First-principles data

MgGa₂SnN₄ [No. 25] by PBEsol => volume 13 Å³ per atom
Mg₅ZnS₂Te₄ [No. 156] by PBEsol => bulk modulus 43 GPa
GaB₂P₂Sb [No. 156] by PBEsol (remark: doubtful: the gap is so narrow that the bands may be crossed or inverted) => computed smallest direct gap 0.434 eV
Ta₃NbO₁₀ [No. 8] by GLLB-SC => computed smallest direct gap 4.138 eV
Cu2GeS3 [Imm2], +4.5% biaxial strain in the (100) plane, other dimensions held by r2SCAN => density of states within about 0.2 eV of the Fermi level 0.068 states/eV per atom, mean in-plane stress, positive in tension 6.966 GPa
MnWCo3 [Cc] by PET-OMat-S (machine-learned potential) => shear modulus (Hill average) 60.26 GPa, Young's modulus (Hill average) 163.2 GPa, Poisson's ratio (Hill average) 0.354, longitudinal speed of sound in a polycrystal 4.816 km/s, transverse speed of sound in a polycrystal 2.291 km/s, elastic Debye temperature 334.9 K
MgZn₃S₃Te [No. 160] by PET-OMat-S (machine-learned potential) => volume 23 Å³ per atom
V₄TiC₅ [No. 166], +2% biaxial strain in the (0001) plane by PET-OMAD-S (machine-learned potential) => volume 9 Å³ per atom
Ir5Ge2Si3 [P2/m], at 4.5 GPa by LDA => density of states within about 0.2 eV of the Fermi level 0.348 states/eV per atom
AmOBr, 2D slab, +1.5% biaxial strain in its plane by r2SCAN (remark: doubtful) => density of states within about 0.2 eV of the Fermi level 0.464 states/eV per atom, spin polarisation near the Fermi level 100 %
HCl [No. 225], at 1.5 GPa by r2SCAN-L => density of states within about 0.2 eV of the Fermi level 0.313 states/eV per atom, mean Fermi velocity 2.884 10⁵ m/s
AgGaSTe [No. 156] by r2SCAN+D3(BJ) => density of states within about 0.2 eV of the Fermi level 0.601 states/eV per atom
ZrAu₂Al [No. 194], -1.6% biaxial strain in the (0001) plane by r2SCAN => strain normal to the (0001) plane 1.827 %
half-Heusler ZrPdPb by HSE06 => bulk modulus 122 GPa
Co₉AgCu₂ [No. 2], P-1 order with 67% unlike pairs by MACE-MPA-0 (machine-learned potential) => volume 12 Å³ per atom
Y₃Fe₂Au [No. 123], on the lattice of Y3Ru2Au by PBEsol => mean distance to the nearest neighbour 2.936 Å, mean distance from the Fe site to its 8 nearest neighbours 2.914 Å
Zr₆InSi [No. 187] by PBEsol => density of states within about 0.2 eV of the Fermi level 0.652 states/eV per atom
Sc₅Co₄Ge [No. 123] by r2SCAN => density of states within about 0.2 eV of the Fermi level 0.311 states/eV per atom, spin polarisation near the Fermi level 21.40 %, shear modulus (Hill average) 59.75 GPa, Young's modulus (Hill average) 148.8 GPa, elastic constant C11 177.7 GPa, elastic constant C12 51.70 GPa
FeZn₅ [No. 65] by PET-OMat-S (machine-learned potential) => lowest optical phonon at the zone centre (negative if imaginary) 103.4 cm⁻¹
PbO₂ [No. 141] by MACE-MPA-0 (machine-learned potential) => energy relative to the rutile structure 56.31 meV/atom
Zr₂NbPtS₈ [No. 44] by LDA => density of states within about 0.4 eV of the Fermi level 0.435 states/eV per atom
Heusler Cu₂MnSn, spins up-up-down-down by PBEsol => net magnetic moment 0.0 μB per atom [measured: Cu2MnSn (L21, Fm-3m): saturation moment per atom 1.03 μB (spontaneous magnetisation at 4.2 or 5 K)]
Na₂SrCaMg₂Si₂N₆ [No. 5] by MACE-MPA-0+D3(BJ) (machine-learned potential) => lowest optical phonon at the zone centre (negative if imaginary) 72.32 cm⁻¹
TeCl [No. 2] by r2SCAN+D3(BJ) (remark: doubtful) => mean electron effective mass 0.32 electron masses